Calculated properties

crystal & symmetry & system & theory & remark & result & observed \\
\hline
ScHfGe4(110) surface & Amm2 & 8.0 Å film & vdW-DF3-opt2 & - & electronic DOS in a window of about ±0.2 eV centered on the Fermi energy 0.485 states/eV per atom & - \\
Ni3Sn-type UPt3 & - & - & r2SCAN-L & - & electronic DOS in a window of about ±0.2 eV centered on the Fermi energy 1.935 states/eV per atom; spin polarisation in the vicinity of the Fermi level 18.56 %; largest single-site spin moment (m_max) 0.328 Bohr magnetons & ordered moment = 0.02 μB (MgCd3 type, for U, approximate value, neutron diffraction) \\
CaMg6Y2 & P6/mmm & - & r2SCAN+rVV10 & - & electronic DOS in a window of about ±0.2 eV centered on the Fermi energy 0.849 states/eV per atom & - \\
CsCl-type OsAl(110) surface & - & 10.6 Å film & optB88-vdW & - & electronic DOS in a window of about ±0.2 eV centered on the Fermi energy 0.921 states/eV per atom & - \\
NbRuRhAl & P4mm & (110) surface, 8.5 Å film & rVV10 & - & electronic DOS in a window of about ±0.2 eV centered on the Fermi energy 0.598 states/eV per atom & - \\
Sc3RhGa3Si2(10-10) surface & P-62m & 11.3 Å film & HSE12 & - & electronic DOS in a window of about ±0.2 eV centered on the Fermi energy 0.275 states/eV per atom & - \\
Co3PtNi2(001) surface & I41/amd & 10.5 Å film & r²SCAN & - & electronic DOS in a window of about ±0.2 eV centered on the Fermi energy 0.901 states/eV per atom; largest single-site spin moment (m_max) 2.187 Bohr magnetons & - \\
ScCrAs2(11-20) surface & R-3m & 3.8 Å film & LDA & - & electronic DOS in a window of about ±0.2 eV centered on the Fermi energy 0.755 states/eV per atom; spin polarisation in the vicinity of the Fermi level 70.30 %; largest single-site spin moment (m_max) 2.774 Bohr magnetons & - \\
PdAu2Zn6 & C2/m & - & HISS & - & electronic DOS in a window of about ±0.2 eV centered on the Fermi energy 0.165 states/eV per atom & - \\
CaCu2Si & R-3m & - & r²SCAN & - & electronic DOS in a window of about ±0.2 eV centered on the Fermi energy 0.317 states/eV per atom; mean Fermi speed 7.104 10⁵ m/s & - \\
Ti2Ru3Ga(110) surface & P4/mmm & 8.6 Å film & HSE06 & - & electronic DOS in a window of about ±0.2 eV centered on the Fermi energy 0.434 states/eV per atom & - \\
Rb2TcCl2I4(110) surface & C2/m & 12.2 Å film & HSE06 & doubtful: the run may have ended in a false, metastable or unconverged electronic or spin state & electronic DOS in a window of about ±0.2 eV centered on the Fermi energy 0.458 states/eV per atom & - \\
SnHgS2 & P-1 & (010) surface, 10.4 Å film & HSEsol & - & electronic DOS in a window of about ±0.2 eV centered on the Fermi energy 0.317 states/eV per atom & - \\
SrY4Rh5(110) surface & P4/mmm & 4.8 Å film & HSE06 & doubtful & electronic DOS in a window of about ±0.2 eV centered on the Fermi energy 0.369 states/eV per atom & - \\
Y3RhPd2InSn2(010) surface & Amm2 & 6.6 Å film & PBEsol & doubtful & electronic DOS in a window of about ±0.2 eV centered on the Fermi energy 0.589 states/eV per atom & - \\
V7Cr & I4/mmm & - & vdW-DF-C09 & - & electronic DOS in a window of about ±0.2 eV centered on the Fermi energy 1.603 states/eV per atom & - \\
ThZn4(100) surface & I4/mmm & 4.2 Å film & r2SCAN+SOC & doubtful & electronic DOS in a window of about ±0.2 eV centered on the Fermi energy 0.656 states/eV per atom & - \\
Sc4Ge2O(100) surface & I4/mmm & 8.3 Å film & r2SCAN+rVV10 & - & electronic DOS in a window of about ±0.2 eV centered on the Fermi energy 0.935 states/eV per atom & - \\
BaIr4Ge6(001) surface & I-42m & 13.4 Å film & r2SCAN+rVV10+SOC & - & electronic DOS in a window of about ±0.2 eV centered on the Fermi energy 0.361 states/eV per atom & - \\
PtCu8 & I4/mmm & - & PBEsol & - & electronic DOS in a window of about ±0.2 eV centered on the Fermi energy 0.298 states/eV per atom & - \\
BaLaPd2Sb2(11-20) surface & P-3m1 & 9.1 Å film & HSE06 & doubtful & electronic DOS in a window of about ±0.2 eV centered on the Fermi energy 0.446 states/eV per atom & - \\
CoPt8(100) surface & I4/mmm & 4.1 Å film & r²SCAN & - & electronic DOS in a window of about ±0.2 eV centered on the Fermi energy 1.093 states/eV per atom; largest single-site spin moment (m_max) 2.279 Bohr magnetons & - \\
LaPtAuAl2 & - & (100) film, about 9 Å thick (on the ordered crystal's own axes), with Cd for the outermost Al & WC & - & electronic DOS in a window of about ±0.2 eV centered on the Fermi energy 0.650 states/eV per atom & - \\
Sc3AsS2(10-10) surface & P-3m1 & 12.9 Å film & v2-sregTM & - & electronic DOS in a window of about ±0.2 eV centered on the Fermi energy 0.482 states/eV per atom & - \\